Computed values

We ran hybrid DFT (HSE06) on the (10-10) face of CsKNa2Te2 in P-3m1, no. 164 (13.9 Å thick film) and found that its conduction band minimum below the vacuum level is 2.48 eV.

When a neutral aluminum monovacancy (13-fold site) in TiNi2Al5 in I4/mmm, no. 139 (supercell size: 32 atoms) is calculated with hybrid DFT (HSE06), the electronic density of states near the Fermi level (within about 0.4 eV) is 0.314 states/eV per atom.

When a neutral Al vacancy (next to 6 Al and 6 Ti) in Ti4Al5 in I4/mmm (27-atom cell, Al-rich) is calculated with DFT-PBEsol, the formation enthalpy is 2.16 eV.

When the (101) face of WMo4Si3 in I4/mcm, no. 140 (8.7 Å thick film) is calculated with r2SCAN+SOC (remark: doubtful: it includes the strain energy of another functional's geometry), the surface energy per unit area is 2.43 J m⁻².